[PBEsol] KTlS2 (space group P-6m2): elastic stiffness c13 = 4.78 GPa, elastic stiffness c33 = 34.02 GPa, elastic stiffness c44 = 8.82 GPa, ν_VRH = 0.329, polycrystalline P-wave velocity = 2.765 km/s, speed of sound (shear waves, polycrystal) = 1.397 km/s
[r2SCAN] kesterite-type copper zinc tin sulfide, under biaxial strain of +2.4% in the (001) plane: cell length a = 5.544 Å, lattice parameter c = 10.50 Å, ρ = 4.523 g/cm³, mean nearest-neighbour (NN) spacing = 2.338 Å, smallest first-neighbour distance of sulfur = 2.316 Å, longest S bond length in the first coordination shell = 2.449 Å [observed: unstrained Cu2ZnSnS4 (I-4): density = 4.404 g/cm³ (single crystal); unstrained Cu2ZnSnS4 (kesterite, I-4): a = 5.43, c = 10.845 Å (300 K)]
[r2SCAN] ordered Co2Si0.75Ge0.25 (space group Pm-3m) (remark: doubtful): net spin moment = 0.4 μ_B/atom
[PBEsol] BaNi3Ga2 (space group P6/mmm): bulk resistivity at room temperature = 18 μΩ·cm
[PBEsol] Nb5Si (space group Cmmm) (remark: without LO-TO splitting): highest phonon wavenumber at q = 0 (without LO–TO splitting) = 296 cm-1
[RPA@r2SCAN] MgAu2ZnAl (space group P3m1): enthalpy of formation = -0.4 eV atom⁻¹
[vdW-DF3-opt1] Cs2KOBr (space group P4/mmm) (remark: without LO-TO splitting): highest phonon wavenumber at q = 0 (without LO–TO splitting) = 251 cm-1
[r2SCAN+D3(BJ)] FeTaTe3 (space group P21/m): cell length a = 7.538 Å, b-axis length = 3.640 Å, lattice parameter c = 10.04 Å, ρ = 7.945 g/cm³, mean nearest-neighbour (NN) spacing = 2.671 Å, cell angle beta (conventional cell) = 109.9 deg
[WC] ScPtAs (space group F-43m) (remark: without LO-TO splitting): highest phonon wavenumber at q = 0 (without LO–TO splitting) = 242 cm-1
[HSE06] GaAl5P6 (space group P-4m2), at 3 GPa: calculated minimum vertical band gap = 2.224 eV
[r2SCAN] ordered In0.6Ga0.4P0.8Sb0.2 (space group R3m): lowest ω_opt(Γ) (< 0 if imaginary) = 29.87 cm-1
[PBEsol] TaIrRhAl (space group I-4m2): mean atomic volume = 15 Å^3/atom
[DD-r2SCANH] Be4Se3O (space group Amm2): calculated minimum vertical band gap = 2.516 eV
[r2SCANh] V3GaO8 (space group Cm), -2.4% uniaxial deformation along [010] (remark: doubtful: the cell isn't fully relaxed): mean atomic volume = 11 Å^3/atom
[HSE06] ZnIn3AsTe4 (space group P1): calculated minimum vertical band gap = 1.450 eV, mh* (harmonic average over directions) = 0.222 m0, polycrystalline shear modulus in the Voigt-Reuss-Hill approximation = 18.34 GPa, E_Hill = 45.52 GPa, ν_VRH = 0.241, polycrystalline P-wave velocity = 3.111 km/s
[PET-OMat-S (machine-learned potential)] YPdHgGe2 (space group F222): mean atomic volume = 20 Å^3/atom